DFT results

| compound | symmetry | case | method | remark | result |
|---|---|---|---|---|---|
| Cs4SeTe | P4/mmm | - | DFT-r2SCAN | - | volume 55.0 Å³/atom |
| Ga3AlPAs3 | Amm2 | - | DFT-PBEsol | - | lowest optical phonon at the zone centre (negative if imaginary) 59.29 cm⁻¹ |
| A15 Mo₃Sn | - | (001) biaxial strain, ε = -3% | PBEsol+DMFT | - | largest lasting moment of a d shell in the paramagnet 0.092 μB; largest instantaneous moment of a d shell 1.756 μB; mass enhancement of the quasiparticles 1.113 |
| tetragonal GeNbNi | No. 129 | - | LAK | - | volume 14.8 Å³/atom |
| orthorhombic LaYO3 | Pnma | - | DD-RSH-CAM+SOC | - | computed smallest direct gap 7.717 eV |
| tetragonal BaCu₂Te₂ | No. 139 | - | DFT-HSE06 | - | computed smallest direct gap 0.854 eV |
| cubic IrPSe | No. 198 | - | vdW-DF2 | - | elastic constant C44 76.87 GPa; Poisson's ratio (Hill average) 0.217; longitudinal speed of sound in a polycrystal 5.304 km/s; transverse speed of sound in a polycrystal 3.189 km/s; elastic Debye temperature 396.9 K |
| orthorhombic Ga₂Se₃ | No. 44 | - | DFT-r2SCAN | without LO-TO splitting | top optical phonon 280 cm-1 |